Within r²SCAN, a Zn atom (neighbours O at 1.94, 1.96 and 2.07 Å; H at 1.62 Å; nearest metal Ga at 2.85 Å; 1.62 Å from the defect) at interstitial H (charge -1; as H on metal; nearest metals Zn at 1.6 Å, Ga at 1.8 Å, Ga at 2.7 Å, In at 3.1 Å and Ga at 3.3 Å) in am-InGaZnO<sub>4</sub> (remark: such values missed their lab check; a learned potential made the glass; usually not the lowest form at this charge) is found to have a quadrupole coupling C_Q of ⁶⁷Zn of 20.6 MHz and a field-gradient asymmetry η of 0.14.